Computed values

Calculations on the F–F complex (FO–FO) in α-quartz GeO<sub>2</sub> [P3<sub>1</sub>21] (charge +1, spin 1/2, about C1 symmetry, nucleus: F with 1 Ge at 1.72 Å, part of the defect, 3.2 Å from the atom with the most spin) with HSE06 (remark: this charge is never the stable one; in a test radical the isotropic part was over 25% off the all-electron value) yield a principal value of A(¹⁹F) with the smallest magnitude of 2.70 MHz, a principal fluorine-19 hyperfine coupling of intermediate magnitude of 2.87 MHz, a ¹⁹F principal hyperfine coupling constant (largest in magnitude) of 7.48 MHz and a core spin-polarization component of the ¹⁹F isotropic HFCC of -0.12 MHz.